Simulation summary

Formula	Space group	System	Theory	Result
half-Heusler RhHfAs (110)	F-43m, cubic	6.4 Å slab	GAM	electron work function 4.0 eV
tetragonal ordered Sc<sub>0.5</sub>In<sub>0.25</sub>Al<sub>0.25</sub>N	P4/mmm, tetragonal	neutral scandium-on-aluminum antisite (Sc<sub>Al</sub>), 32 atoms per supercell, pure elements as reference	SevenNet-l3i5 (machine-learned potential)	energy of formation -2.0 eV